Simulation summary

We ran DFT (PBEsol) on BeAl2SiN4 (space group I-42m) and found that its volume per atom is 9 Å3/atom.
When Hf4CoP (space group P4/mcc) is calculated with DFT (r2SCAN), the volume per atom is 18 Å3/atom.